DFT results

| compound | symmetry | theory | result |
|---|---|---|---|
| BaCdClSb | P4/nmm | HSE06 hybrid DFT | calculated energy gap 0.39 eV |
| InPd2Pt8 | C2/m | r2SCAN meta-GGA | ε_2^inter(0.5 eV) 185; ε_2^inter(0.75 eV) 105; ε_2^inter(1 eV) 66; ε_2^inter(1.25 eV) 47; ε_2^inter(1.5 eV) 36; ε_2^inter(2 eV) 23 |
| Al4CuIr3Y2 | P-4m2 | r2SCAN meta-GGA | reflectance at 450 nm 53 %; reflectance at 550 nm 52 %; reflectance at 633 nm 59 %; reflectance at 650 nm 60 % |
| SnTe4Zr | Cmc2_1 | r2SCAN+rVV10 | centre of gravity of the occupied Te 5s states with respect to the top of the valence band -11.36 eV; Te 5p orbital occupancy per atom 4.2; centre of gravity of the occupied Te 5p states with respect to the top of the valence band -2.93 eV |
| Ga6YZr | P4/mmm | r2SCAN meta-GGA | DOS at E_F 0.27 per eV per atom |
| GdI6K2Tl | C2 | r2SCAN+rVV10 | K 3p orbital occupancy per atom 6.0; centre of gravity of the occupied K 3p states with respect to the top of the valence band -12.70 eV; Tl 6s orbital occupancy per atom 2.0; centre of gravity of the occupied Tl 6s states with respect to the top of the valence band -3.62 eV; Tl 6p orbital occupancy per atom 1.0; Gd 5d orbital occupancy per atom 1.8 |
| CeCuLiP2 | P3m1 | r2SCAN meta-GGA | energy spacing of the two uppermost valence bands 0.00 eV |
| YAu4Zn3 | R-3m | r2SCAN meta-GGA | average volume per atom 18.0 Å³/atom |